Computed values

Formula, Symmetry, System, Method, Remark, Result, experiment
cubic indium(III) phosphide, F4̄3m, +2% biaxial strain in the (001) plane, CHGNet 0.3.0 (machine-learned potential), -, "energy relative to the unstrained cell 2.079 meV/atom; mean in-plane stress, positive in tension 0.606 GPa", -
Ca₂ZrSnO₆, P4/mmm, -, SevenNet-0 (machine-learned potential), -, formation energy -2.61 eV per atom, -
SnPbGe₂, P4̄m2, "+1.5% uniaxial strain along [100], other dimensions held", DFT-LDA, -, "density of states within about 0.2 eV of the Fermi level 0.072 states/eV per atom; energy relative to the unstrained cell 1.785 meV/atom; uniaxial stress, positive in tension 1.345 GPa", -
Nb₃WS₄Se₄, -, "freestanding sheet, +1% uniaxial strain in its plane, at right angles to a shortest lattice vector", DFT (PBE), -, density of states within about 0.2 eV of the Fermi level 0.603 states/eV per atom, -
VTaSi₂, Pmm2, -, DFT (PBEsol), -, volume 14.3 Å³ per atom, -
anatase titania, -, +1% biaxial strain in the (110) plane, RPBE, -, mean electron effective mass 0.63 electron masses, "unstrained TiO2 (anatase, I41/amd): electron mass = 1 m_e (single crystal)"
ScGaN2, C2/m, +3% biaxial strain in the (001) plane, DFT (PBE), -, lattice constant a 10.63 Å; lattice constant b 3.209 Å; lattice constant c 5.293 Å; density 5.348 g/cm³; mean distance to the nearest neighbour 2.125 Å; shortest distance from Sc to its first shell of neighbours 2.134 Å, -
wurtzite boron nitride, -, "+2% biaxial strain in the (10-10) plane, other dimensions held", HSE06 hybrid DFT, -, calculated band gap 6.57 eV, unstrained BN (phase not stated): band gap = 5.8 eV (298 K)
ScZr₂Al, Fm3̄m, -, DFT-LDA, -, density of states within about 0.2 eV of the Fermi level 1.037 states/eV per atom; mean Fermi velocity 2.453 10⁵ m/s, -
cubic CaNbO₃, -, -, DFT (PBE), -, bulk modulus 178 GPa, -
bismuth cobaltite, R3c, -, DFT (PBE), doubtful: the gap is so narrow that the bands may be crossed or inverted, calculated smallest direct gap 0.400 eV, -
TaCd₃, Pm3̄m, -, DFT (PBE), -, volume 19.9 Å³ per atom, -
Ag₆GaSb, Pmm2, -2.25% uniaxial strain along [100], optB88-vdW, -, calculated band gap 0.00 eV, -
WMoCoB₂, Cmmm, -, SevenNet-l3i5 (machine-learned potential), -, lowest optical phonon at the zone centre (negative if imaginary) 97.78 cm⁻¹, -
ScAl₂BN₄, P3m1, -, DFT-LDA, -, mean electron effective mass 0.77 electron masses, -
NbMoN₂, P6̄m2, -, r2SCAN meta-GGA, -, volume 10.5 Å³ per atom, -
MgZnNBr, R3m, -, r2SCAN+rVV10, doubtful, hole mass (harmonic mean over directions) 0.666 m_e, -
Li₂MnF₅, C2/c, +2% uniaxial strain along [010], DFT (PBEsol), not the ground state, net magnetic moment 0.50 μB per atom, -
TaNb₂N₃, Amm2, +1% uniaxial strain along [100], DFT (PBE), -, volume 10.8 Å³ per atom, -
Y₂HfTiO₇, Cm, -, DFT (PBE), "doubtful: the k-points may have missed a band edge, or a crossing of bands", mean electron effective mass 4.20 electron masses, -
Gd₂Pd₂Bi, P4/mbm, -, PBE+U, -, volume 23.8 Å³ per atom, -
Ba3HfTi2O9, P4/mmm, -, optB88-vdW, -, mean electron effective mass 0.67 electron masses, -
TaWC2, R-3m, -, SCAN, -, density of states within about 0.2 eV of the Fermi level 0.356 states/eV per atom; mean Fermi velocity 7.793 10⁵ m/s, -
L12 CdPt₃, -, on the lattice of MnPt3, MACE-MPA-0 (machine-learned potential), -, bulk modulus 271 GPa, -
Li₂CaSi, P4/mmm, P4/mmm order with 67% unlike pairs, DFT (PBE), -, density 1.596 g/cm³; mean distance to the nearest neighbour 3.041 Å, -
Sb2TiAlO6, Pmm2, -, PET-OMat-S (machine-learned potential), without LO-TO splitting, highest zone-center phonon frequency 708 cm⁻¹, -
InB₃N₄, Imm2, -, rev-vdW-DF2, doubtful: it includes the strain energy of another functional's geometry, formation energy -0.10 eV per atom, -
Fe₅Co₃, Im3̄m, +0.8% biaxial strain in the (001) plane, EAM (force field), -, volume 11.5 Å³ per atom, -
Ti₄Pt₃CoSi₈, Pm, -, PET-OMat-S (machine-learned potential), -, shear modulus (Hill average) 46.03 GPa; Young's modulus (Hill average) 124.0 GPa, -
Ga₃InSb₄, P3m1, -, PET-MAD-S 1.6 (machine-learned potential), -, lowest optical phonon at the zone centre (negative if imaginary) 33.80 cm⁻¹, -
B2PSb, R3m, at 8 GPa, PET-MAD-S 1.6 (machine-learned potential), -, lowest optical phonon at the zone centre (negative if imaginary) 145.0 cm⁻¹, -
In₂GaAlAs₄, Pmm2, on the lattice of In2GaAlSb4, r2SCAN0, "doubtful: the run may have ended in a false, metastable or unconverged electronic or spin state", calculated band gap 0.72 eV, -